First-principles data

Crystal & Space group & Case & Functional & r2SCAN resistivity of a square wire of width 8 nm at 300 K, including any spin-orbit correction [micro-ohm cm] \\
\hline
YNiCu$_4$ & #187 & spin-orbit: if heavy & r²SCAN & 16.7 \\
LiMgAg$_6$ & #225 & spin-orbit: if heavy & r²SCAN & 14.5 \\
CaYC & R3m & spin-orbit: if heavy & r²SCAN & 37.5 \\
CaAg$_2$Si$_2$ & #139 & spin-orbit: if heavy & r²SCAN & 19.8 \\